Computed values

According to harmonic transition-state theory on RPBE//rev-vdW-DF2, the elementary step CH2CH2CH2C* + * → CHCH2CH2C* + H* on Ru(0001) has a log10 of the forward rate constant in s⁻¹ at 200 °C of 9.7, a log10 of the forward rate constant in s⁻¹ at 300 °C of 10.3, a log10 of the forward rate constant in s⁻¹ at 400 °C of 10.8 and a log₁₀(k_−1/s⁻¹), reverse step, per site with θ = 1 for each reacting adsorbate, T = 300 °C of 7.4.

At the harmonic transition-state theory on r2SCAN+rVV10//rev-vdW-DF2 level, the MoCl5* + B* → MoCl4* + BCl* step on the (110) surface of Mo (remark: the same calculation in rev-vdW-DF2 missed its lab check on barriers; a lower path, on which other bonds change too, may exist; only an estimate, as no saddle converged) shows a log10 of the forward rate constant in s⁻¹ at 200 °C, per site at unit coverages of 4.2, a log10 of the forward rate constant in s⁻¹ at 300 °C, per site at unit coverages of 5.8, a log10 of the forward rate constant in s⁻¹ at 400 °C, per site at unit coverages of 6.9 and a log₁₀(k_−1/s⁻¹), reverse step, per site with θ = 1 for each reacting adsorbate, T = 300 °C of 0.9.